crystal & case & method & remark & isotropic hyperfine coupling constant of ⁶⁷Zn [MHz] & Zn-67 anisotropic HFCC A$_{dip}$ (A∥ = A$_{iso}$ + 2A_dip) [MHz] \\
\hline
ZnO (zinc monoxide) & Na$_{Zn}$–Na$_{Zn}$ pair, charge -1, spin 1/2, about Cs symmetry, nucleus: Zn with 4 O at 1.92 to 1.99 Å, 3.08 Å from the atom with the most spin & r2SCAN on HSE06 geometries & the isotropic part lacks core polarization & -3.82 & -0.17 \\
β-gallium sesquioxide & Li$_{Ga}$–Zn$_{Ga}$ pair, charge 0, spin 1/2, on the Ga site with 4 O at a mean 1.84 Å and the Ga site with 4 O at a mean 1.84 Å, about C1 symmetry, nucleus: Zn with 4 O at 1.87 to 2.13 Å, part of the defect, 3.2 Å from the atom with the most spin & HSE & the isotropic part lacks core polarization & -8.31 & -0.49 \\